RuO₄(ads) on clean Mo(110) (undissociated, 0.89 molecules/nm²) was studied in rev-vdW-DF2 (remark: partly dissociated, with a bond stretched by over 18%; at best metastable, as a reacted form is lower in r2SCAN+rVV10), where its d_min(O_ads-Mo_surf) equals 2.08 Å.